According to r2SCAN+U, NiPd₂O₃ [Pm] has a net spin moment of 0.02 Bohr magnetons per atom.

At the r2SCAN+U level, MnPoO₃ [R3̄] shows a ρ_calc of 7.01 g/cc and a decomposition energy ΔEd (compound minus competing phases) of 126 meV per atom.